First-principles data

compound  symmetry  case  experiment  theory  remark  result
monoclinic La1 Nb7 O12  P2₁/c  -  -  derived from G0W0@HSE06  -  E_g(G0W0) − E_g(HSE06) -0.04 eV
Lu2Mn2O7  Fd-3m  -  -  r2SCAN+U  -  theoretical density 8.04 g/cc; formation energy with respect to competing phases -66 meV per atom
perovskite GdTiO₃(100) surface  -  -  -  r2SCAN meta-GGA  -  ionization potential (IP) 3.11 eV
rhombohedral Ge2 Se3  R-3m  -  -  optB86b-vdW  -  formation energy per atom -0.21 eV atom⁻¹
monoclinic Ag3 F6 Ni1(11-3) surface  P2₁/c  -  -  r2SCAN meta-GGA  -  surface energy γ 0.47 J/m2
orthorhombic samarium chromite (SmCrO₃)  Pnma  -  -  r2SCAN+DMFT on the frontier bands at 600 K, paramagnetic  4f levels left out; 4f moments left out  PM-phase gap of the frontier-band model within DMFT 3.91 eV; long-lived local moment from DMFT on the frontier bands 3 μ_B
monoclinic Co1 O4 Te1  P2₁/c  -  -  r2SCAN meta-GGA  -  maximum on-site magnetic moment 2.57 μ_B; saturation magnetisation μ_0M_s 0.00 T; energy change from FM to the most stable non-FM ordering -23 meV per magnetic atom
cubic Ca1 Na1 P1(111) surface  F-43m  -  -  r2SCAN meta-GGA  may be polar  surface energy γ 0.61 J/m2
tetragonal B2 Be1 Mg2 Rh5  P4/mbm  -  -  r2SCAN meta-GGA  -  formation energy per atom -0.64 eV atom⁻¹
tetragonal Sc5 Te4  I4/m  non-spin-polarized  -  r2SCAN meta-GGA  -  B_0 46 GPa
CuAu-ordered In₀.₅Ga₀.₅P  -  -  In0.5Ga0.5P (alloy, F-43m): band gap 1.85 eV (direct); In0.5Ga0.5P (phase not stated): band gap 1.83 eV (p-type layer in tandem cell)  HSE06 hybrid DFT  -  calculated direct gap E_g^dir 1.76 eV; calculated SOC-corrected band gap 1.72 eV
monoclinic Bi5 Fe2 O12  C2/m  -  -  r2SCAN meta-GGA  -  theoretical density 8.61 g/cc; formation energy with respect to competing phases 43 meV per atom; cohesive energy 4.15 eV atom⁻¹; Fermi-level density of states 0.20 per eV per atom
BiS2  C2/m  -  -  HSE06 hybrid DFT  -  absolute value of the HSE06 bandgap shift at 1% in-plane tension 32.4 meV
Sr3Ni2H9  P-3m1  -  -  the RPA on a reaction (on r2SCAN's orbitals, with some energies from r2SCAN)  from its rivals  average H₂ desorption energy for complete release (RPA) 1.31 eV per molecule
rhombohedral Cu1 Mg4 Pd3  R-3m  -  -  r2SCAN meta-GGA  -  theoretical density 6.37 g/cc; formation energy with respect to competing phases 20 meV per atom; cohesive energy 3.43 eV atom⁻¹; Fermi-level density of states 0.33 per eV per atom
orthorhombic Cu2 S1 Se2 Zn1(010) surface  Cmc2₁  -  -  r2SCAN meta-GGA  -  WF 5.85 eV
orthorhombic Co2 Ga1 Y6  Immm  -  -  r2SCAN meta-GGA  -  theoretical density 5.35 g/cc; formation energy with respect to competing phases 19 meV per atom; cohesive energy 4.33 eV atom⁻¹; Fermi-level density of states 0.65 per eV per atom
monoclinic sodium tetratitanate (Na₂Ti₄O₉)  C2/m  -  -  r2SCAN+U  -  volume per atom 12.4 Å3/atom
PtVO4  Cmmm  -  -  r2SCAN+U+rVV10  -  theoretical density 8.34 g/cc; formation energy with respect to competing phases 6 meV per atom
Au3AsTe4  Pmn21  -  -  r2SCAN+rVV10  -  formation energy per atom 0.10 eV atom⁻¹
monoclinic Cu2 Hg1 S2 Se2 Si1  C2  -  -  r2SCAN meta-GGA  -  calculated band gap 0.44 eV
Mg4MnB10  P6/mmm  -  -  r2SCAN meta-GGA  the magnetic order is undecided  total magnetic moment per atom 0.00 μB/atom
orthorhombic Cu2 O5 Ra2  Pna2₁  -  -  r2SCAN+U+rVV10  -  modulus of elasticity in shear 19 GPa; Young's modulus 50 GPa
VNiAs  Pnma  -  -  GGA-PBEsol  -  modulus of elasticity in shear 73 GPa; Young's modulus 194 GPa